Simulation summary

Compound  System  Method  Remark  ΔE_diss(0 K) [eV]
Fe(OAc)3(g) dissociating to Fe(OAc)2(g) and OAc(g)  -  ωB97M-V//ωB97X-D3(BJ)  not checked against measurements  2.84
gas-phase dissociation PdCl2(tmeda) → PdCl2 + tmeda  tmeda: tetramethylethylenediamine  B2GP-PLYP-D3(BJ)//ωB97X-D3(BJ)  not checked against measurements  3.59